MgZn$_3$N$_2$I$_2$ in Pbca, orthorhombic by HSE06 hybrid DFT -> calculated minimum vertical gap between the valence and conduction bands 3.12 eV
diphosphorus trisulfide in P2$_1$/c, monoclinic by HSE06 hybrid DFT -> calculated minimum vertical gap between the valence and conduction bands 2.87 eV
SnTa$_2$O$_6$ in C2/c, monoclinic by HSEsol -> calculated minimum vertical gap between the valence and conduction bands 2.99 eV, bandgap calculated with spin–orbit coupling (SOC) 2.94 eV, volumetric mass density 8.40 g cm⁻³, formation energy ΔE$_{cp}$ relative to the most competing phases -24 meV per atom
LaGa$_2$AlN$_4$ in P3$_1$21, trigonal by HSE06 hybrid DFT -> calculated minimum vertical gap between the valence and conduction bands 3.08 eV
tin(II) oxide in Pca2$_1$, orthorhombic by r2SCAN+rVV10 -> calculated minimum vertical gap between the valence and conduction bands 2.35 eV [experimental value: SnO (P4/nmm): smallest direct gap 2.27 eV]
Ba$_2$Sr$_2$AsPH$_2$ in P2$_1$/m, monoclinic by r2SCAN+rVV10 -> calculated minimum vertical gap between the valence and conduction bands 1.24 eV
HgZnAs$_4$ in P4$_1$, tetragonal by HSE06 hybrid DFT -> calculated minimum vertical gap between the valence and conduction bands 1.10 eV
aluminium orthovanadate in Cmcm, orthorhombic by HSE06 hybrid DFT -> calculated minimum vertical gap between the valence and conduction bands 4.74 eV